First-principles data

Crystal, Space group, System, measured, Theory, Remark, Result
Ca2TlIO6, R3, -, -, HSE06, doubtful: it includes the strain energy of another functional's geometry, E_f -1.61 eV per atom
C15 TaV2, Fd-3m, +1.6% biaxial strain in the (111) plane, -, HISS, -, lowest zone-center optical phonon frequency (negative if imaginary) 100.9 cm^-1
In2S3, R-3c, -0.5% biaxial strain in the (10-10) plane, unstrained In2S3 (I41/amd): band gap 2.1 eV, r2SCAN+D4, -, calculated bandgap energy 1.12 eV
Hg₃SeTe₂, I4̄m2, under uniaxial strain of -1.5% in the [100] direction, -, PET-OMAD-S (machine-learned potential), -, average volume per atom 32.5 Å^3/atom